First-principles data

PdPtS₂ (Pmmm, orthorhombic), no spin by r2SCAN => cell volume per atom 18.8 Å^3/atom
Na₃MgSbO₅ (C2/m, monoclinic) by r2SCAN => magnetization M 0.00 μB per atom
Al(OH)₃·H₂O (Pc, monoclinic) by r2SCAN+D4 => heat of formation -1.62 eV atom⁻¹
MgSO₄ (Pmn2₁, orthorhombic) by HSE06 => calculated E_g (direct) 7.98 eV, crystal density 3.08 g/cm3, decomposition energy (negative if stable) 32 meV per atom; vs lab value: MgSO4 (orthorhombic): density 2.93 g/cm³